First-principles data

[r²SCAN molecular dynamics] clean (110) surface of InP, recoil ejection of In from the surface, kick along the outward normal to the In atom, which has 3 In-P bonds to the surface and lies 0.64 Å below the highest atom, 1.47 nm² cell at 0 K, one trajectory after a recoil of 6.812 eV: kinetic energy of In along the surface normal at t = 16.02 fs = 6.22 eV, kinetic energy of In along the surface normal at t = 33.39 fs = 5.07 eV, kinetic energy of In along the surface normal at t = 49.52 fs = 4.01 eV, kinetic energy of In along the surface normal at t = 71 fs = 3.46 eV, kinetic energy of In along the surface normal at t = 93.94 fs = 3.07 eV, kinetic energy of In along the surface normal at t = 114.25 fs = 2.69 eV